{"compound": "unsupported 5-cation-layer ZrO₂ (111) slab cleaved from the monoclinic P21/c phase", "system": "surface loading of 2 H₂O for every 49 Å² of each face", "method": "r2SCAN on r2SCAN+rVV10 geometries", "remark": "not checked against measurements", "relative energy (references: bulk monoclinic P21/c and free H₂O, 0 K) [meV per cation]": 105.9}
{"compound": "a free-standing (112) film of 8 cation layers cut from tetragonal (P42/nmc) HfO2", "system": "indexed on a 3.6 × 3.6 × 5.2 Å cell, with 1 H2O taken up on each face per 36 Å² cell", "method": "one-shot HSE06 on r2SCAN+rVV10 orbitals and geometries", "remark": "not checked against measurements; it may have no barrier to the lower form; only metastable", "relative energy (references: bulk monoclinic P21/c and free H₂O, 0 K) [meV per cation]": 315.1}